{"formula": "C", "sg": "Fd-3m", "case": "Tc on C's site, charge 0, spin 1/2, about D2d symmetry, nucleus: Tc with 12 C at 1.83 to 2.59 Å, part of the defect and with the most spin", "xc": "r2SCAN on HSE06 geometries", "remark": "not checked against measurements", "⁹⁹Tc quadrupole coupling χ = eQV_zz/h [MHz]": -42.4}